First-principles data

Calculations on the coincidence interface of W(001) with TiN(001) (matched at 8:9 surface cells, rotated by 45°, TiN strained by -0.2% and -0.2%) with RPBE (remark: not checked against measurements; an idealized interface; a lower structure may exist) yield a work of separation for cleavage within the W, with its interfacial layer left attached of 4.85 J/m².